Task: estimate the DFT (r2SCAN) result for migration of the He interstitial in IrSi [Pnma, no. 62] (the diffusing helium pushes a host silicon atom off its site and takes its place along the way) (remark: not checked against measurements; one hop wasn't confirmed by a DFT saddle, so a barrier may be higher).
Answer: diffusion barrier along [010] without ZPE correction 1.03 eV and [010] migration barrier ΔE_mig including zero-point vibrational energy (ZPVE) 0.97 eV